DFT results

Q: What does DFT-HSE06 give for an Al vacancy (V_Al) in theta-Al2O3 (space group C2/m) (charge -1, spin 1, on the Al site with 4 O at a mean 1.77 Å, about C2h symmetry, nucleus: Al with 4 O at 1.74 to 1.81 Å, 3.36 Å from the atom with the most spin, mean of 4 alike) (remark: the isotropic part lacks core polarization)?
A: The a_iso(²⁷Al) is -0.28 MHz and the axial part b of the aluminum-27 hyperfine interaction (A∥ = A_iso + 2b) is 0.21 MHz.

Task: estimate the r²SCAN on HSE06 geometries result for a N vacancy (V_N) in wurtzite AlN (charge -2, spin 1/2, about Cs symmetry, nucleus: Al with 3 N at 1.95 to 1.96 Å, 2.69 Å from the atom with the most spin, mean of 2 alike) (remark: the isotropic part lacks core polarization).
Answer: a_iso(²⁷Al) 278 MHz and axial part b of the aluminum-27 hyperfine interaction (A∥ = A_iso + 2b) 21.6 MHz